First-principles data

Compound	Case	Functional	Remark	Result
GaP (F-43m) with Be on 3.12% of the Ga sites (7.7×10²⁰ cm⁻³)	periodic array of neutral dopants, at the undoped r2SCAN lattice	r2SCAN meta-GGA	the same calculation in HSE06 missed its lab check	relative SOC shift of the hole optical mass in the pristine crystal under equivalent rigid-band hole doping 5 %
rutile GeO<sub>2</sub> (P42/mnm) containing 2.2×10²¹ cm⁻³ substitutional Sb on Ge sites (6.25% site fraction)	periodic dopants in the neutral charge state, lattice vectors of the r2SCAN-relaxed undoped host	r2SCAN meta-GGA	the same calculation in HSE06 missed its lab check	spin-orbit correction to the optical effective mass m*<sub>opt</sub> in a rigid-band model of the pristine host at equal electron density 0.0 %
α-Ga<sub>2</sub>O<sub>3</sub> (R-3c) with a 3.12% Ta fraction on the Ga sublattice (1.3×10²¹ cm⁻³)	periodic array of neutral dopants, at the undoped r2SCAN lattice, site symmetry 1	r2SCAN meta-GGA	the same calculation in HSE06 missed its lab check; another form is close in energy, and other methods may prefer it	spin-orbit correction to the optical effective mass m*<sub>opt</sub> in a rigid-band model of the pristine host at equal electron density 0.0 %
InP (F-43m) with Hg on 1.56% of the In sites (3.1×10²⁰ cm⁻³)	periodic array of neutral dopants, at the undoped r2SCAN+rVV10 lattice	r2SCAN meta-GGA	the same calculation in HSE06 missed its lab check	relative SOC shift of the hole optical mass in the pristine crystal under equivalent rigid-band hole doping 14 %